{"formula": "polar orthorhombic (Pca2_1) HfO₂, Ce on 12.5% of cation sites, dopants filling adjacent cation planes in turn, planes normal to the polar phase's c axis", "case": "stress-free, Hf28Ce4O64 cell", "xc": "r²SCAN+rVV10", "mean Born charge of cerium [e]": 5.48, "mean Born charge of hafnium [e]": 5.27, "mean Born charge of oxygen [e]": -2.65}
{"formula": "polar o-HfO₂ with 6.25% of the cations replaced by Ce", "case": "(111) film at -1% biaxial strain, one quasi-random Hf30Ce2O64 cell", "xc": "r²SCAN+rVV10", "mean Born charge of cerium [e]": 5.48, "mean Born charge of hafnium [e]": 5.24, "mean Born charge of oxygen [e]": -2.63}